{"compound": "low-density amorphous structure of InGaZnO4 at 4.75 grams per cubic centimetre", "system": "O atom (neighbours Ga at 1.88 Å (which has 4 O), In at 2.03 Å (5 O), In at 2.11 Å (3 O); 3.15 Å from the defect) at an O vacancy (charge 0; the missing O was bonded to 1 In and 2 Ga; nearest metals In at 1.6 Å, Ga at 1.6 Å, Ga at 2.5 Å, Ga at 3.3 Å and Ga at 3.6 Å)", "method": "r²SCAN with a full core hole", "remark": "such values missed their lab check; a learned potential made the glass; includes a lasting rearrangement of the glass", "oxygen K-edge absorption threshold shift ΔE relative to the same atom in the absence of the defect [eV]": -0.47, "change in oxygen K-edge X-ray absorption centroid energy from that of the same atom without the defect [eV]": -0.11}
{"compound": "monoclinic ZrO2", "space_group": "P21/c", "system": "Ge on Zr's site next to Hf on Zr's site, charge +1, spin 1/2, about C1 symmetry, nucleus: Hf with 7 O at 2.02 to 2.26 Å, part of the defect, 2.13 Å from the atom with the most spin", "method": "HSE06", "remark": "the isotropic part lacks core polarization", "Hf-177 isotropic HFCC [MHz]": -21.0, "¹⁷⁷Hf anisotropic hyperfine parameter b (A∥ = a + 2b) [MHz]": -0.70}